Simulation summary

Formula, Case, Theory, Remark, "Surface reaction energy ΔE, each adsorbate in its own cell [eV]"
"loss of one Cl atom from adsorbed AlCl3 to the Ir(111) surface, leaving AlCl2* and Cl*, at an AlCl precoverage of 4.8 per nm²", supercell area of 1.03 nm², optB88-vdW//rev-vdW-DF2, this method puts whole depositions too far uphill; an adsorbed state may be short-lived, 0.16